DFT results

- Ag<sub>3</sub>AsS<sub>4</sub> (I-42m): PBEsol energy of formation -0.08 eV/atom
- VIrSi (F-43m): PBEsol energy of formation -0.64 eV/atom